Computed values

IrCl(CO)3 adspecies on the Si-terminated (011) surface of IrSi (cell axes b < a < c) by rev-vdW-DF2 (remark: some starts fell apart, so it may be short-lived) => Ir-Cl bond length within the adsorbate 2.73 Å
IrCl(CO)2 adsorbed on the Al/Ir-terminated IrAl(110) surface by rev-vdW-DF2 => Ir-Cl bond length within the adsorbate 2.38 Å